Calculated properties

Compound  Symmetry  Theory  Remark  net spin moment [μB/atom]
CrCsSe  P4/nmm  r2SCAN+rVV10  -  0.00
ZnHgMg30Se32  Pm-3m  r2SCAN+rVV10  -  0.00
Pt12Th  I4/mmm  GGA-PBEsol  -  0.00
Pa3N4Te  R-3m  r²SCAN  -  0.00
ZnSeO4  I-4  r²SCAN  -  0.00
BeSnP2  Pna21  r2SCAN+rVV10  -  0.00
BiAsO3  P212121  r²SCAN  -  0.00
ThBi24Pb3Te24S4  R3m  r²SCAN  -  0.00
Sn2Al3Ru8V3  Pm-3m  r2SCAN+rVV10  -  0.00
Rb8Mo3O16As  P-1  r²SCAN  the magnetic order is undecided  0.04
WSi2N4  P6_3/mmc  r²SCAN  -  0.00
Al4Au5Ir9Mn8  Cmmm  r²SCAN  -  0.00
Ta2ZnBa3O9  P-3m1  HSEsol  -  0.00
MgRbBO3  P2_1/c  r²SCAN  -  0.00
SnCuCsS3  Pm  r2SCAN+rVV10  -  0.00
Cu3AuTiS4  P-43m  HSE  -  0.00